First-principles data

NF₃ on m-HfO₂(-111) bearing 2.3 singly coordinated OH, 2.3 bridging OH and 2.3 molecular H₂O per nm², coverage 0.76 per nm², reacted: split into NOF (with O from the surface, unbound) and 2 × F (on Hf), 2 F-N bonds opened / HSE06-D3//r2SCAN+rVV10 (remark: not checked against measurements; other products may be lower) / ΔE_ads, reactive, from the gas phase (exothermic < 0) -4.74 eV
acetylacetone (enol) adsorbed on amorphous SiO2 with 4.1 Si-CH3 per nm², coverage 0.69 per nm², reacted: C6H11O2 (with CH3 from the surface, on Si), 1 O-H bond opened and 1 C-C and 1 O-H bonds formed / r2SCAN+rVV10 (remark: not checked against measurements; one small patch, and a learned potential made the glass; other products may be lower) / ΔE_ads, reactive, from the gas phase (exothermic < 0) -1.43 eV
AlMeCl2 adsorbed on bare Si(100), with buckled dimers (p(2×2)), coverage 0.85 per nm², reacted: split into AlCl2 (on Si) and CH3 (on Si), 1 Al-C bond opened / r2SCAN+rVV10 (remark: this method missed its lab check; counts from the monomer, though the vapour can be largely dimers; other products may be lower) / ΔE_ads, reactive, from the gas phase (exothermic < 0) -2.56 eV
O3 adsorbed on bare TiN(100), coverage 0.86 per nm², reacted: split into 3 × O (on Ti), 2 O-O bonds opened / vdW-DF2 (remark: the same calculation in r2SCAN+rVV10 missed its lab check; other products may be lower) / ΔE_ads, reactive, from the gas phase (exothermic < 0) -11.19 eV